First-principles data

corundum (Al2O3), Mo interstitial, net magnetization 1 μB (q = -1), 0 μB (q = -2); hybrid DFT (HSE06) (remark: one charge is never the lowest (negative U)); transition level above valence band (-1/-2): 6.71 eV; transition level below conduction band (-1/-2): 1.40 eV
bixbyite In2O3 (Ia-3), Ga–vacancy defect pair (Ga_In–V_In), In sites: CN = 6 to O, d_avg = 2.19 Å, and CN = 6 to O, d_avg = 2.19 Å, M = 2 μB (q = +1), 1 μB (q = 0); hybrid DFT (HSE06) (remark: the same atoms are lower as another defect); transition level above valence band (+1/0): 0.83 eV; transition level below conduction band (+1/0): 1.78 eV
monoclinic HfO2, La–Sn defect pair (La_Hf–Sn_Hf), lowest-energy structure taken separately for each charge; hybrid DFT (HSE06) (remark: not checked against measurements); transition level above valence band (0/-1): 0.99 eV; pressure coefficient of the transition level's height above the valence band (0/-1): 3 meV/GPa; pressure coefficient of the transition level's depth below the conduction band (0/-1): -2 meV/GPa
HfZrO4 (Pc), Si–vacancy defect pair (Si_Hf–V_O), O site, 2 Hf + 1 Zr neighbours at a mean 2.11 Å, net moment 0 μB at charge +2 and 1 μB at charge +1; hybrid DFT (HSE06) (remark: one charge is never the lowest (negative U)); transition level above valence band (+2/+1): 4.21 eV; transition level below conduction band (+2/+1): 1.41 eV
orthorhombic Sb2Se3 (Pnma), Pd interstitial; hybrid DFT (HSE06) (remark: a lower state may be missing; less sure for a partly filled d or f shell; this method missed its lab check); transition level above valence band (+2/0): 0.64 eV; transition level below conduction band (+2/0): 0.80 eV; transition level above valence band (0/-2): 1.04 eV; transition level below conduction band (0/-2): 0.40 eV
monoclinic ZrO2, Sr at the Zr position, net magnetization 1 μB (q = +1), 0 μB (q = 0); DFT (r2SCAN) (remark: the same atoms are lower as another defect; this method missed its lab check); transition level above valence band (+1/0): 0.15 eV; transition level below conduction band (+1/0): 4.00 eV
zinc-blende SiGe (F-43m), C–vacancy defect pair (C_Si–V_Ge), atomically ordered alloy, net magnetization 0 μB/cell (q = 0), 1 μB/cell (q = -1); hybrid DFT (HSE06) (remark: the same atoms are lower as another defect; the spin is unsure; may be a broken-symmetry spin state); transition level above valence band (0/-1): 0.42 eV; transition level below conduction band (0/-1): 0.67 eV
Zr_Mo–H_ad complex in free-standing monolayer 2H-MoSe2; rev-vdW-DF2 (remark: the same atoms are lower as another defect; such values missed their lab check); transition level above valence band (0/-1): 0.49 eV; transition level below conduction band (0/-1): 1.01 eV; transition level relative to the vacuum level (0/-1): -5.05 eV
HfSiO4 (I41/amd), Co on Hf's site, net spin 4 μB at charge -1 and 3 μB at charge -2; HISS (remark: this method missed its lab check); transition level above valence band (-1/-2): 2.77 eV; transition level below conduction band (-1/-2): 5.44 eV
InP, Tc at the In position, net magnetization 2 μB (q = +2), 1 μB (q = +1); hybrid DFT (HSE06); transition level above valence band (+2/+1): 0.03 eV; transition level below conduction band (+2/+1): 1.32 eV
rutile GeO2 (P4_2/mnm), Ni at the Ge position, net magnetization 0 μB (q = 0), 1 μB (q = -1); hybrid DFT (HSE06); transition level above valence band (0/-1): 1.16 eV; transition level below conduction band (0/-1): 2.61 eV
hexagonal La2O3 (P-3m1), Hf–N defect pair (Hf_La–N_O), lowest-energy structure taken separately for each charge; DD-r2SCAN (remark: its two charges lie on unlike sites or axes; not checked against measurements); transition level above valence band (0/-1): 5.42 eV; pressure coefficient of the transition level's height above the valence band (0/-1): 3 meV/GPa; pressure coefficient of the transition level's depth below the conduction band (0/-1): 0 meV/GPa